RPBE ΔSCF on r2SCAN+rVV10 geometries predicts that a surface Co atom (bonded to 9 Co, and to 2 C of the adsorbate; 0.2 Å above the adsorbate-free surface's top heavy atom) beside intact adsorbed Mo(C6H6)2 on adsorbate-free Co(0001) (at a coverage of 1.19/nm²) (remark: its lab check passed, but had no case like this; partly dissociated, with a bond stretched by over 18%; about the mean of a spin-split line) has a cobalt 2p3/2 core-electron binding energy shift (ΔCEBE) from the same level in the substrate of -0.16 eV.

RPBE ΔSCF on r2SCAN+rVV10 geometries predicts that a surface Co atom (bonded to 6 Si, and to Cl of the adsorbate; 0.6 Å below the adsorbate-free surface's top heavy atom) beside reacted PCl3 (split into P (on Co and Si), 2 × Cl (on Si) and Cl (on Co and Si)) on pristine CoSi2(111) terminated by a complete Si–Co–Si triple layer (at a coverage of 0.91/nm²) (remark: its lab check passed, but had no case like this; other products may be lower) has a cobalt 2p3/2 core-electron binding energy shift (ΔCEBE) from the same level in the substrate of -0.40 eV.

PBEsol ΔSCF on r2SCAN+rVV10 geometries predicts that a Co atom (bonded to 3 C and N, and to 2 Ir of the surface) of intact adsorbed Co(CO)3(NO) on (111) surface of iridium with 25% of its fcc hollows occupied by oxygen in a 2×2 superstructure (at a coverage of 0.98/nm²) (remark: not checked against measurements; partly dissociated, with a bond stretched by over 18%; at best metastable, as a reacted form is lower; less sure for a transition metal in a compound) has a work-function-corrected Co 2p3/2 binding-energy shift (φ of the adsorbate-free surface added) relative to Co coordinated by N and 3 C in the free Co(CO)3(NO) molecule of -2.47 eV.

PBEsol ΔSCF on r2SCAN+rVV10 geometries predicts that a Co atom (bonded to 4 C, and to N and 2 Ta of the surface) of intact adsorbed CoCp2 on clean cubic TaN(100) in a distorted geometry (at a coverage of 0.65/nm²) (remark: not checked against measurements; the thin slab distorts; the surface is metastable, as it has a lower form; partly dissociated, with a bond stretched by over 18%; the slab is probably too thin, so it may be 0.4 eV off; less sure for a transition metal in a compound) has a core-level Co 2p3/2 binding-energy shift (relative to Co bonded to 7 C in gaseous CoCp(CO)2, after adding the adsorbate-free surface's work function) of -4.89 eV.